Simulation summary

- HfS3 (space group P21/m), +3.6% shear strain between [100] and [010]: HSE06+D3 calculated band gap 1.8 eV; vs measured: unstrained HfS3 (ZrSe3 type, P21/m): optical gap = 1.95 eV (diffuse reflectance spectroscopy)
- VWRhPd (space group Pmmm, #47): HSE12 calculated band gap 0.0 eV